DFT results

With PBEsol, we obtain for tetragonal V4W [I4/m] a bulk modulus of 219 GPa.
Calculations on Y2ScInN4 [P4/mmm] (-1% biaxial strain in the (001) plane) with PET-MAD-S 1.6 (machine-learned potential) yield a strain energy per atom of 3.228 meV atom⁻¹ and a direction-averaged in-plane stress σ_ip (positive for tension) of -3.946 GPa.
With r2SCAN, we obtain for BeZn2CdS4 [P-42m] an enthalpy of formation of -0.97 eV atom⁻¹.
With PBEsol, we obtain for monoclinic Hg3Al3Sb3SO2 [Cm] an enthalpy of formation of -0.44 eV atom⁻¹.